Computed values

[HSE06] RuRh4 in R-3m, (10-11) surface, 6.9 Å film (remark: doubtful: it includes the strain energy of another functional's geometry): E_surf = 2.66 J/m²
[MEAM (force field)] Ti2Al in P63/mmc, (10-10) surface, 15.6 Å film: E_surf = 1.78 J/m²
[PBEsol] Al2Ni2Ru3Ti3(010) surface in Amm2, #38, 8.3 Å thick film: E_surf = 2.34 J/m²
[optPBE-vdW] AsBa2GePd6(11-20) surface in R-3m, #166, 13.3 Å thick film (remark: doubtful: it includes the strain energy of another functional's geometry): E_surf = 0.88 J/m²
[PET-OMAD-S (machine-learned potential)] chalcopyrite silver gallium sulfide(110) surface in I-42d, #122, 12.0 Å thick film: E_surf = 0.40 J/m²
[HSE06] CSc4Sn2(001) surface in I4/mmm, #139, 7.4 Å thick film (remark: doubtful: it includes the strain energy of another functional's geometry): E_surf = 0.67 J/m²
[r2SCAN] hR6-calcium disilicide(11-20) surface, 5.8 Å thick film: E_surf = 0.87 J/m²
[HSE12] BaGa2Ir(11-20) surface in R-3m, #166, 4.3 Å thick film (remark: doubtful: it includes the strain energy of another functional's geometry): E_surf = 0.82 J/m²
[PBEsol] CoNi3(10-10) surface in R-3m, #166, 6.4 Å thick film: E_surf = 2.77 J/m²
[r2SCAN] Pt2Te(0001) surface in P63/mmc, #194, 17.4 Å thick film: E_surf = 1.97 J/m²
[PBEsol+U+D3] CuO2Rb(100) surface in C2/c, #15, 9.6 Å thick film (remark: doubtful: it includes the strain energy of another functional's geometry): E_surf = 0.71 J/m²
[r2SCAN] Ag3GeMg4(11-20) surface in R-3m, #166, 11.6 Å thick film: E_surf = 0.80 J/m²